DFT results

TaTi$_2$Zr$_3$N$_6$ (space group C2/m) was studied in r2SCAN meta-GGA, where its shortest interatomic distance d$_{min}$ equals 2.164 Å. Within r2SCAN meta-GGA, vanadium incorporated on the nickel sublattice in B20 nickel monosilicide (space group P2$_1$3) (on 1 of 16 sublattice sites) is found to have a DOS within ~0.4 eV of E$_F$ of 0.286 states/eV per atom. Within r2SCAN meta-GGA, Na$_2$KP (100) (space group Pmmn) (film 19.6 angstroms in thickness) is found to have an E$_{vac}$ − E$_{VBM}$ of 3.2 eV. Within r2SCAN+SOC, a neutral vacant tungsten site (VW) (next to 2 Ge and 8 Si) in ordered W$_{0.75}$Mo$_{0.25}$Ge$_{0.25}$Si$_{1.75}$ (space group Imm2) (pure-element reservoirs, 36-atom supercell) (remark: doubtful: it includes the strain energy of another functional's geometry) is found to have an E$_f$ of 2.9 eV.